According to PET-OMat corrected by r2SCAN, by classical dynamics, ErFeF6 [Fm-3m] has a mean linear thermal expansion from 300 to 800 K of -1.2 10⁻⁶/K.